Simulation summary

Cu7Al3 in C2/m was studied in EAM (force field), where its minimum optical phonon frequency ω_min at the Γ point (imaginary modes negative) equals 91.39 cm-1.

MgZr3Co2 in P4/mmm was studied in DFT-PBEsol, where its bulk modulus equals 95 GPa.

Ta4Hf3C7 in P1 was studied in DFT-HSE06, where its average DOS within approximately ±0.4 eV of the Fermi level equals 0.209 states/eV per atom.

The (001) surface of HfZrBi in Pnma (14.2 Å film) was studied in DFT-PBEsol, where its WF equals 3.5 eV.

Within r²SCAN+rVV10, molybdenum-site tantalum (site 2 of 2) in AlMo2C in R3m (1 in 14) is found to have a substitution energy of -0.7 eV.

a Fe7V6(10-11) slab in R-3m (3.9 Å film) was studied in SevenNet-0 (machine-learned potential), where its γ_surf equals 2.9 J/m².

Y4C2Te in P21/m was studied in DFT-r2SCAN, where its average DOS within approximately ±0.4 eV of the Fermi level equals 0.465 states/eV per atom.

Copper-site zinc in CuPdV2 in P4/mmm (1 in 8) was studied in DFT-HSE06, where its average DOS within approximately ±0.4 eV of the Fermi level equals 0.627 states/eV per atom.